{"compound": "W(110) deposited on W-terminated WC(0001)", "method": "r2SCAN+rVV10", "work of separation W_sep [J m-2]": 6.63, "work of adhesion (lesser of the work of separation and twice the metal surface energy) [J m-2]": 6.63, "wetting angle [deg]": 46.0, "interface spacing [Å]": 2.34}